compound & case & method & remark & result \\
\hline
oxygen-vacancy–hydrogen complex near the interface of an amorphous Al$_2$O$_3$ film on amorphous InGa$_3$Zn$_2$O$_8$ & 0.3 Å into the amorphous InGa3Zn2O8 from interface 1 & r2SCAN & one site in one model; the passivant doesn't stay bonded at the defect; its depth differs with its charge; this method missed its lab check & O-H bond length, charge state +3 0.983 angstrom; harmonic ν(O-H) at charge state +3 3383 1/cm; anharmonic ν̃(O–H) stretch, charge state +3 3115 1/cm; harmonic O-D stretching-mode wavenumber in the +3 charge state 2463 1/cm; anharmonically corrected O-D stretch wavenumber for charge state +3 2322 1/cm \\
gaseous Hthd⁻ & doublet, anion of: 2,2,6,6-tetramethyl-3,5-heptanedione (enol) & ωB97X-D3(BJ) & more diffuse functions might bind the anion more; the ion is at best metastable & O-H bond distance 1.024 angstrom \\
V_Ga decorated with H near the a-SiO$_2$/a-InGaZnO$_4$ interface & 2.6 Å into the amorphous InGaZnO4 from interface 1 & r2SCAN & one site in one model; this method missed its lab check & O-H bond length, charge state +1 0.986 angstrom; harmonic ν(O-H) at charge state +1 3338 1/cm; anharmonic ν̃(O–H) stretch, charge state +1 3037 1/cm; harmonic O-D stretching-mode wavenumber in the +1 charge state 2430 1/cm; anharmonically corrected O-D stretch wavenumber for charge state +1 2273 1/cm \\
oxygen-vacancy–hydrogen complex near the interface of an amorphous Al$_2$O$_3$ film on amorphous InGaZn$_4$O$_7$ & 0.1 Å into the amorphous Al2O3 from interface 1 & r2SCAN & one site in one model; the passivant doesn't stay bonded at the defect; this method missed its lab check & O-H bond length, charge state +3 1.011 angstrom; harmonic ν(O-H) at charge state +3 2836 1/cm; anharmonic ν̃(O–H) stretch, charge state +3 2364 1/cm; harmonic O-D stretching-mode wavenumber in the +3 charge state 2065 1/cm; anharmonically corrected O-D stretch wavenumber for charge state +3 1823 1/cm \\
Al_Zn with added H near the a-HfO$_2$/a-InGaZn$_4$O$_7$ interface & 2.3 Å into the amorphous InGaZn4O7 from interface 1 & r2SCAN & one site in one model; this method missed its lab check & O-H bond length, charge state +2 0.978 angstrom; harmonic ν(O-H) at charge state +2 3472 1/cm; anharmonic ν̃(O–H) stretch, charge state +2 3231 1/cm; harmonic O-D stretching-mode wavenumber in the +2 charge state 2528 1/cm; anharmonically corrected O-D stretch wavenumber for charge state +2 2400 1/cm \\
defect complex V_O + 2 H near the heterointerface of an amorphous Al$_2$O$_3$ film on amorphous SiO$_2$ & 1.2 Å into the amorphous Al2O3 from interface 1 & r2SCAN & one site in one model; this method missed its lab check & O-H bond length, charge state +2 1.031 angstrom; harmonic ν(O-H) at charge state +2 2472 1/cm; harmonic O-D stretching-mode wavenumber in the +2 charge state 1800 1/cm; anharmonically corrected O-D stretch wavenumber for charge state +2 1450 1/cm \\
W on In's site with added H near the interface of amorphous HfO2 on amorphous In3GaZn2O8 & 1.3 Å into the amorphous In3GaZn2O8 from interface 1 & r2SCAN & one site in one model; its depth differs with its charge; this method missed its lab check & O-H bond length, charge state +4 0.972 angstrom; harmonic ν(O-H) at charge state +4 3572 1/cm; anharmonic ν̃(O–H) stretch, charge state +4 3325 1/cm; harmonic O-D stretching-mode wavenumber in the +4 charge state 2600 1/cm; anharmonically corrected O-D stretch wavenumber for charge state +4 2470 1/cm \\
V_O–H complex near the Si(001)/HfO$_2$ interface & 0.3 Å into the amorphous HfO2 from interface 1, the upper (001) face of Si against HfO2 & r2SCAN & one site in one model; the passivant doesn't stay bonded at the defect; this method missed its lab check & O-H bond length, charge state +3 0.971 angstrom; harmonic ν(O-H) at charge state +3 3646 1/cm; anharmonic ν̃(O–H) stretch, charge state +3 3435 1/cm; harmonic O-D stretching-mode wavenumber in the +3 charge state 2654 1/cm; anharmonically corrected O-D stretch wavenumber for charge state +3 2543 1/cm \\
O vacancy with added H near the interface of amorphous HfO2 on monolayer WSe2 & 2.0 Å into the amorphous HfO2 from interface 1 & r²SCAN+rVV10 & one site in one model; the passivant doesn't stay bonded at the defect; this method missed its lab check & O-H bond length, charge state +3 0.968 angstrom; harmonic ν(O-H) at charge state +3 3696 1/cm; anharmonic ν̃(O–H) stretch, charge state +3 3497 1/cm; harmonic O-D stretching-mode wavenumber in the +3 charge state 2690 1/cm; anharmonically corrected O-D stretch wavenumber for charge state +3 2585 1/cm \\
an O vacancy with added H near the interface of La-doped HfO2/SiO2 on Si(001) & 0.2 Å into the amorphous HfO2 from interface 2, the first interface of SiO2 with HfO2 & r2SCAN & one site in one model; the passivant doesn't stay bonded at the defect; its depth differs with its charge; this method missed its lab check & O-H bond length, charge state +3 1.012 angstrom; harmonic ν(O-H) at charge state +3 2764 1/cm; anharmonic ν̃(O–H) stretch, charge state +3 2218 1/cm; harmonic O-D stretching-mode wavenumber in the +3 charge state 2012 1/cm; anharmonically corrected O-D stretch wavenumber for charge state +3 1735 1/cm \\
an O dangling bond (backed by two Al) with added H near the interface of amorphous Al2O3 on monolayer MoS2 & 0.9 Å into the amorphous Al2O3 from interface 2 & r²SCAN+rVV10 & one site in one model; this method missed its lab check & O-H bond length, charge state 0 0.976 angstrom; harmonic ν(O-H) at charge state 0 3443 1/cm; anharmonic ν̃(O–H) stretch, charge state 0 3162 1/cm; harmonic O-D stretching-mode wavenumber in the 0 charge state 2507 1/cm; anharmonically corrected O-D stretch wavenumber for charge state 0 2358 1/cm \\
defect complex V_In + 2 H near the heterointerface of an amorphous Al$_2$O$_3$ film on amorphous In$_3$GaZn$_2$O$_8$ & 2.3 Å into the amorphous In3GaZn2O8 from interface 1 & r2SCAN & one site in one model; this method missed its lab check & O-H bond length, charge state +1 0.984 angstrom; harmonic ν(O-H) at charge state +1 3364 1/cm; anharmonic ν̃(O–H) stretch, charge state +1 3076 1/cm; harmonic O-D stretching-mode wavenumber in the +1 charge state 2449 1/cm; anharmonically corrected O-D stretch wavenumber for charge state +1 2298 1/cm \\
gaseous Hhfac & name: hexafluoroacetylacetone (enol) & ωB97X-D3(BJ) & - & O-H bond distance 0.995 angstrom; C-H bond distance 1.088 angstrom \\
Si dangling bond (backed by three C) with added OH near the interface of SiO2 on the polar faces of 4H-SiC & 0.8 Å into the 4H-SiC from interface 1, the Si face, (0001), of 4H-SiC against SiO2 & r2SCAN & one site in one model; this method missed its lab check & O-H bond length, charge state 0 0.970 angstrom; harmonic ν(O-H) at charge state 0 3605 1/cm; anharmonic ν̃(O–H) stretch, charge state 0 3367 1/cm; harmonic O-D stretching-mode wavenumber in the 0 charge state 2624 1/cm; anharmonically corrected O-D stretch wavenumber for charge state 0 2499 1/cm \\
As dangling bond (backed by one Al, one Ga and one In) with added OH near the interface of Al2O3 on As-terminated In0.5Ga0.5As(001) & 0.8 Å into the In0.5Ga0.5As from interface 2, the lower As-terminated (001) face of In0.5Ga0.5As against Al2O3 & r2SCAN & one site in one model; the passivant doesn't stay bonded at the defect; the defect moves or rebonds away from this site; this method missed its lab check & O-H bond length, charge state -1 0.961 angstrom; harmonic ν(O-H) at charge state -1 3786 1/cm; anharmonic ν̃(O–H) stretch, charge state -1 3596 1/cm; harmonic O-D stretching-mode wavenumber in the -1 charge state 2756 1/cm; anharmonically corrected O-D stretch wavenumber for charge state -1 2655 1/cm \\
oxygen-vacancy–hydrogen complex near the interface of an amorphous Al$_2$O$_3$ film on amorphous InGaZnO$_4$ & 0.4 Å into the amorphous Al2O3 from interface 2 & r2SCAN & one site in one model; the passivant doesn't stay bonded at the defect; this method missed its lab check & O-H bond length, charge state +3 0.970 angstrom; harmonic ν(O-H) at charge state +3 3667 1/cm; anharmonic ν̃(O–H) stretch, charge state +3 3487 1/cm; harmonic O-D stretching-mode wavenumber in the +3 charge state 2670 1/cm; anharmonically corrected O-D stretch wavenumber for charge state +3 2573 1/cm \\